Y2SeO6 in No. 121 by G0W0+BSE → lowest direct exciton binding energy 1.668 eV, RI at 589 nm (incl. excitons) 1.882